[r2SCAN] HfAu4Zn3 [P4/mmm, No. 123]: bare intraband plasma frequency ħω_p = 6.31 eV, lowest principal unscreened plasma frequency = 6.14 eV, ħω of the lowest plasmon = 12.33 eV, plasmonic figure of merit −ε′/ε″ at 633 nm = 0.51, solar absorptance α_s (opaque) = 31 %, luminous transmittance of a 10 nm thick film = 29 %